DFT results

With DD-r2SCANH with spin-orbit coupling, we obtain for ClO3ScSr2 [P4/nmm] a calculated band gap of 6.9 eV. With r2SCAN, we obtain for promethium lutetium oxide (Pm4Lu2O9) [Cm] a density of 8.17 g/cm³. Calculations on cesium strontium bromide (Cs3SrBr5) [C2/c] (temperature: 300) with Boltzmann equation in r2SCAN+rVV10 yield a mean relative phonon linewidth at 300 K (BTE, r2SCAN) of 9.0 %. With r2SCAN+U, we obtain for lithium nickel cobalt fluoride (LiNiCoF6) [P42nm] an enthalpy of formation of -2.5 eV per atom. Calculations on potassium telluride (K6Te5) [P31m] with PBE yield a V/N of 46 Å^3/atom. Calculations on Nb3Rh [Cmmm] with r2SCAN yield a density of 9.36 g/cm³, an energy relative to competing phases of 128 meV per atom, a cohesive energy of 6.37 eV per atom and a density of states at the Fermi level of 1.08 per eV per atom. With r2SCAN, we obtain for the Gd-Pt-Au-In compound Gd3Pt2Au4In3 [I4/mmm] a largest local moment of 7.07 μ_B, a magnetisation μ0M of 0.34 T and an absolute spin polarisation at the Fermi level of 1 %. Calculations on lithium rhodium niobium oxide (LiRh2NbO6) [C2/m] with r2SCAN yield a density of 5.62 g/cm³, an energy relative to competing phases of 154 meV per atom and a cohesive energy of 5.28 eV per atom. Calculations on EuPd2AuP [P4/nmm] with r2SCAN yield a calculated band gap of 0.0 eV. With r2SCAN, we obtain for manganese germanide (MnGe) [P6/mmm] a density of 6.35 g/cm³ and a cohesive energy of 3.55 eV per atom. With HSE06, we obtain for ClLiTeZn [Pca21] a calculated direct gap Eg^dir of 3.61 eV. Calculations on IrAsBr [P-3m1] with r2SCAN+D4 yield a magnetic moment of 0.0 μ_B/atom. Calculations on Mn2CrTaO6 [R3] with PBE+U yield a V/N of 12 Å^3/atom. Calculations on scandium nickel phosphide (ScNiP) [P-62m] with PBE yield an enthalpy of formation of -1.2 eV per atom. Calculations on copper rhodium oxide (Cu3Rh4O8) [R-3m] with r2SCAN yield a density of 6.48 g/cm³, an energy relative to competing phases of 56 meV per atom, a cohesive energy of 4.52 eV per atom and a density of states at the Fermi level of 0.11 per eV per atom. Calculations on Ca2BC2 [I4/mmm] with r2SCAN yield a calculated band gap of 0.0 eV. Calculations on hafnium platinum arsenide (Hf6Pt2As) [P-62m] with r2SCAN yield an enthalpy of formation of -0.8 eV per atom. Calculations on cadmium vanadium bromide (CdVBr6) [C2] with r2SCAN+rVV10 yield an enthalpy of formation of -0.9 eV per atom. Calculations on BaFe2S2Se2 [C2/m] with r2SCAN yield a V/N of 25 Å^3/atom. With r2SCAN, we obtain for lithium tantalum cobalt hydride (LiTaCo2H6) [Fm-3m] a compression modulus of 170 GPa. Calculations on C2CaLiN [Pnma] with r2SCAN+rVV10 yield a V/N of 13 Å^3/atom. With r2SCAN, we obtain for europium copper beryllium silicide (EuCuBeSi2) [I-4m2] a V/N of 16 Å^3/atom. Calculations on BiCs6H2I [Imm2] with r2SCAN+rVV10 yield an enthalpy of formation of -0.7 eV per atom. With r2SCAN, we obtain for Cd2(CN2)Br2 [C2/m] a density of 4.87 g/cm³, an energy relative to competing phases of 52 meV per atom and a cohesive energy of 3.56 eV per atom. Calculations on magnesium iron fluoride (MgFe2F6) [Cmmm] with r2SCAN+U yield a V/N of 12 Å^3/atom. With PBE, we obtain for iron silicide (Fe9Si) [Cmmm] a calculated band gap of 0.0 eV. With r2SCAN+rVV10, we obtain for sodium vanadium fluoride (NaVF6) [R-3] a V/N of 12 Å^3/atom. With r2SCAN+rVV10, we obtain for CaCdSi [Pnma] a density of 4.51 g/cm³, a cohesive energy of 3.23 eV per atom and a density of states at the Fermi level of 0.111 per eV per atom. With PBE, we obtain for lanthanum tungsten nitride (La3W2N7) [I4/mmm] a density of 8.81 g/cm³, an energy relative to competing phases of 2 meV per atom, a cohesive energy of 6.58 eV per atom and a density of states at the Fermi level of 0.16 per eV per atom. Calculations on Na2Zr2O5 [C2/c] with r2SCAN yield a V/N of 14 Å^3/atom. With r2SCAN, we obtain for tantalum iron germanide (Ta4FeGe) [P4/mcc] a magnetic moment of 0.0 μ_B/atom. With r2SCAN, we obtain for gadolinium iron iridium silicide (Gd2FeIr3Si4) [P-4m2] a compression modulus of 173 GPa.